## intermetallic MoCoZn (#107)
r2SCAN results
L* value: 81
CIELAB a*: 0.00
b* value: 1
metric chroma C*_ab: 1

## ScAu2Sb (scandium gold antimonide) (#123)
r2SCAN results
L* value: 80
CIELAB a*: 0.00
b* value: 2
metric chroma C*_ab: 2

## MnCo (Pm-3m)
r2SCAN results
L* value: 74
CIELAB a*: -1
b* value: -8
metric chroma C*_ab: 8

## ScRuB4 (scandium ruthenium boride) (#55)
r2SCAN results
L* value: 74
CIELAB a*: -4
b* value: 1
metric chroma C*_ab: 5

## intermetallic NbRu2Pt (#123)
r2SCAN results
L* value: 84
CIELAB a*: -1
b* value: -1
metric chroma C*_ab: 2

## Pd3Au2In8 (Cmmm)
r2SCAN results
L* value: 84
CIELAB a*: 0.00
b* value: -2
metric chroma C*_ab: 2

## intermetallic Sr6In5Al (#65)
r2SCAN results
L* value: 80
CIELAB a*: 5
b* value: -6
metric chroma C*_ab: 8

## BaRhPtBi2 (P21/m)
r²SCAN+rVV10 results
L* value: 74
CIELAB a*: 2
b* value: 9
metric chroma C*_ab: 10

## Cs2Lu2Sb2S (#139)
r²SCAN+rVV10 results
L* value: 61
CIELAB a*: 2
b* value: -4
metric chroma C*_ab: 5

## intermetallic VCrNiIr (#47)
r2SCAN results
L* value: 85
CIELAB a*: 0.00
b* value: -1
metric chroma C*_ab: 1

## intermetallic Li3YBi2 (#164)
r2SCAN results
L* value: 71
CIELAB a*: 5
b* value: -1
metric chroma C*_ab: 5

## Mg5Au2Ga5 (C2/m)
r2SCAN results
L* value: 87
CIELAB a*: 0.00
b* value: -1
metric chroma C*_ab: 1

## intermetallic MgAg6Zn12 (#166)
r2SCAN results
L* value: 88
CIELAB a*: 0.00
b* value: -4
metric chroma C*_ab: 4

## AgAu3Si (silver gold silicide) (#38)
r2SCAN results
L* value: 85
CIELAB a*: -1
b* value: 4
metric chroma C*_ab: 4

## HfTa2N4 (hafnium tantalum nitride) (#63)
r2SCAN results
L* value: 63
CIELAB a*: 5
b* value: 14
metric chroma C*_ab: 15

## Mg2CuSi2 (magnesium copper silicide) (#12)
r2SCAN results
L* value: 75
CIELAB a*: 1
b* value: -9
metric chroma C*_ab: 9

## Ni(O2)F (C2221)
r²SCAN+U results
L* value: 50
CIELAB a*: 31
b* value: 4
metric chroma C*_ab: 31

## LaYPd2As2 (P-3m1)
r2SCAN results
L* value: 75
CIELAB a*: 0.00
b* value: 11
metric chroma C*_ab: 11

## Cu2TaS4 (copper tantalum sulfide) (#111)
r²SCAN+rVV10 results
L* value: 51
CIELAB a*: 3
b* value: -11
metric chroma C*_ab: 12

## HfTa5B4 (P4/m)
r2SCAN results
L* value: 77
CIELAB a*: -2
b* value: 2
metric chroma C*_ab: 3

## Ba2IrSi (barium iridium silicide) (#160)
r²SCAN+rVV10 results
L* value: 73
CIELAB a*: 0.00
b* value: 5
metric chroma C*_ab: 5

## intermetallic Pd4Zn5Al (#12)
r2SCAN results
L* value: 85
CIELAB a*: 7
b* value: 27
metric chroma C*_ab: 28

## Sc2HfZn6 (P6/mmm)
r2SCAN results
L* value: 75
CIELAB a*: 4
b* value: 8
metric chroma C*_ab: 9

## intermetallic Ti4Ni2Al5 (#10)
r2SCAN results
L* value: 80
CIELAB a*: 1
b* value: 4
metric chroma C*_ab: 4